Computed values

TiSiN2O in Cc by DFT (PBEsol) -> mean distance from Ti to its 4 nearest neighbours 1.884 Å
TiSiO4 in C2 by DFT (PBE) -> mean distance from Ti to its 4 nearest neighbours 1.813 Å
TiSn2Si3O12 in P2 by DFT (PBEsol) -> mean distance from Ti to its 4 nearest neighbours 1.801 Å, mean distance from Sn to its 4 nearest neighbours 1.941 Å
Sc2Ti2O7 in C2/m by DFT-LDA -> mean distance from Ti to its 4 nearest neighbours 1.826 Å
K8TiPbO8 in P1 by DFT (PBEsol) -> mean distance from Ti to its 4 nearest neighbours 1.839 Å